Simulation summary

We ran PBEsol on FeRuBi2O6 (P4/mmm) (under 10 GPa) and found that its cell volume per atom is 11.3 Å^3/atom.
We ran EAM (force field) on NiPt4Fe4 (I4/mmm) (under 8 GPa) and found that its cell volume per atom is 12.0 Å^3/atom.